{"formula": "TiGeO4", "sg": "Cmmm", "case": "Ge on Ti's site, in the growth that favours it most", "xc": "r2SCAN with HSE06 band edges", "formation energy ΔE_f with the Fermi level at the center of the bandgap [eV]": 0.07}
{"formula": "C12H16CaK2N12O16", "sg": "C2/m, monoclinic", "case": "S on the N site, Wyckoff 4g, x = 0, y = 0.15, z = 0, equilibrium with the decomposition phases", "xc": "r2SCAN+rVV10 with HSE06 band edges", "remark": "further charges may be stable", "formation energy ΔE_f with the Fermi level at the center of the bandgap [eV]": 3.05}